Simulation summary

Q: What does DFT (PBEsol) give for the monoclinic Ni3 Sb2 Sn2(001) surface in C2/m, monoclinic (t_film = 10.2 Å)?
A: The calculated band gap is 0.00 eV.